First-principles data

Crystal & Symmetry & System & Functional & Remark & Result \\
\hline
ZrO$_2$ & P4$_2$/nmc, #137 & Gd at the Zr position & r2SCAN meta-GGA & - & Bader charge of the Gd atom in charge state -1 2.21 e \\
indium gallium oxide (amorphous, 1 In per 1 Ga) & - & In atom (bonded to 6 O; 3.28 Å from the defect) at interstitial H (charge -1; as a hydroxyl; nearest metals In at 2.4 Å, Ga at 2.5 Å, In at 2.5 Å, In at 2.7 Å and Ga at 3.0 Å) & r2SCAN meta-GGA & such values missed their lab check, which had only other elements; a learned potential made the glass; metals trap two of the electrons, and in HSE06 such forms are almost never as stable as charge +1; includes a lasting rearrangement of the glass & ¹¹⁵In nuclear quadrupole coupling constant (C_Q) -318 MHz; electric-field-gradient (EFG) asymmetry η 0.49 \\
pristine Ru(0001) & - & reaction Hf(NMe2)4 → C8H23HfN4* + H* (by C-H scission; Hf(NMe2)4 = tetrakis(dimethylamido)hafnium) at a full inhibitor layer of ethanol (bound by EtOH → C2H5O* + ½ H2; 5.7 per nm²), 1.57 nm² cell, gas at 10 Pa & transition-state theory on r2SCAN+rVV10 & not checked against measurements; assumes that the H is carried off; the inhibitors move aside, over an unknown barrier; with estimated vibrations & log10 of the site-normalised net rate (s⁻¹) at 150 °C, parallel reactions not considered -15.9; log10 of the site-normalised net rate (s⁻¹) at 250 °C, parallel reactions not considered -14.1; log10 of the site-normalised net rate (s⁻¹) at 350 °C, parallel reactions not considered -12.9 \\
one Na interstitial in carbon-doped oxide (SiCOH) with a methyl-to-Si ratio of 1/3 & - & Fermi level at mid-gap & PBEsol on r2SCAN geometries & not checked against measurements; the glass is a bond-switching model & lowest-energy charge state 1 e \\
a-Si$_3$N$_4$ with 4.3 NH$_2$/nm² and 4.3 NH/nm² & - & reaction WCl5 → WCl5* (in which the surface's Si-N bond parts), 1.16 nm² cell, gas at 10 Pa & transition-state theory on r2SCAN+rVV10 & this method missed its lab check on sticking probabilities; includes a surface proton's move; its edge-sharing tetrahedra may be unusually reactive; one patch of a glass that a learned potential made; the product can fall back, so it assumes a further step that takes 1 s; the slab has a lower form; with estimated vibrations & log10 of the site-normalised net rate (s⁻¹) at 150 °C, parallel reactions not considered -6.8; log10 of the site-normalised net rate (s⁻¹) at 250 °C, parallel reactions not considered -5.5; log10 of the site-normalised net rate (s⁻¹) at 350 °C, parallel reactions not considered -4.7; log10 of the site-normalised net rate (s⁻¹) at 450 °C, parallel reactions not considered -4.2 \\
gaseous ClF3 & - & name: chlorine trifluoride & binary-encounter-Bethe (BEB) theory on Hartree-Fock orbitals with an ωB97M-V threshold & not checked against measurements & maximum total electron-impact ionization cross section 5.62 Å²; electron energy E$_{max}$ at peak ionization cross section 116 eV \\
osbornite (TiN) & - & Pd at the Ti position complexed with a Ti vacancy, in the lowest form on its migration path & RPBE & a rival form or path lies close; not checked against measurements & lowest eigenvalue of the elastic dipole tensor (positive for lattice expansion) 2.8 eV; intermediate eigenvalue of the elastic dipole tensor (positive for lattice expansion) 6.3 eV; largest principal value of the elastic dipole tensor (positive for lattice expansion) 7.3 eV \\
amorphous InGaZnO4 (cooled at 3 K/ps) & - & Zn atom (neighbours O at 1.94, 1.99 and 2.01 Å; H at 1.69 Å; nearest metal Zn at 2.88 Å; 1.69 Å from the defect) at interstitial H (charge -1; as H on metal; nearest metals Zn at 1.7 Å, Zn at 1.9 Å, In at 2.2 Å, Ga at 2.7 Å and Ga at 3.1 Å) & r2SCAN meta-GGA & not checked against measurements; a learned potential made the glass; usually not the lowest form at this charge; includes a lasting rearrangement of the glass; without the cell's charged background, about 0.2 eV higher per unit of positive charge; with the core hole its sign may differ & initial-state ΔBE(Zn 1s) vs. the Zn mean in the defect-free film 0.47 eV; Zn 1s binding energy shift in the initial-state approximation, relative to the same atom without the defect 0.45 eV \\